{"formula": "Hf6In2N", "sg": "Fm-3m", "xc": "r2SCAN meta-GGA", "N(EF) including spin-orbit coupling [per eV per atom]": 0.97}
{"formula": "Sc2NbC2", "sg": "R-3m, #166", "xc": "r2SCAN meta-GGA", "optical dielectric constant (real part, 633 nm)": 0.78, "imaginary part of the relative permittivity at 633 nm": 11}
{"formula": "Zr4GeC2", "sg": "Cmcm", "xc": "r2SCAN meta-GGA", "mean atoms-in-molecules (AIM) basin volume for Zr [Å³]": 14.5, "mean atoms-in-molecules (AIM) basin volume for Ge [Å³]": 25.6, "mean atoms-in-molecules (AIM) basin volume for C [Å³]": 15.5}
{"formula": "MnCo2Al3", "sg": "P4/mmm", "xc": "r2SCAN meta-GGA", "largest on-site spin moment (sphere-integrated) [μB]": 2.78}